Computed values

formula & case & theory & remark & log k (base 10, s⁻¹) relative to an intermediate as the starting state, T = 100 °C & log k (base 10, s⁻¹) relative to an intermediate as the starting state, T = 200 °C & log k (base 10, s⁻¹) relative to an intermediate as the starting state, T = 300 °C & log k (base 10, s⁻¹) relative to an intermediate as the starting state, T = 400 °C \\
\hline
SiO$_{2}$(101) surface (α-cristobalite) bearing 4.9 OH/nm² as single silanols & reaction O-SiH3* + H2O2 → O-SiH2(OH)* + H2O (oxidant's insertion; following O-H* + SiH3(NiPr2) → O-SiH3* + HNiPr2; the grafted Si is bonded to one O of the surface), 1.63 nm² simulation cell & transition-state theory on ωB97M-V//r²SCAN+rVV10 with a CCSD(T) cluster correction & not checked against measurements & -9.4 & -5.0 & -2.2 & -0.2 \\